With r²SCAN+rVV10, we obtain for tricarbonyl(trimethylenemethane)ruthenium adsorbed on a full inhibitor layer of tris(dimethylamino)(methyl)silane (bound by SiMe(NMe2)3 + H* → SiC5H15N2* + C2H7N; 1.4 per nm²), less one molecule per cell, on amorphous SiO2 surface bearing 4.1 OH groups per nm² (in-plane cell area 1.45 nm²) (remark: one patch of a glass that a learned potential made; the slab has a lower form) a minimum Ru(molecule)–H(surface) distance of 2.77 Å, a Ru height of the precursor above the pristine layer's top heavy atom of -0.4 Å and a Q_Bader(adsorbate) of 0.03 e.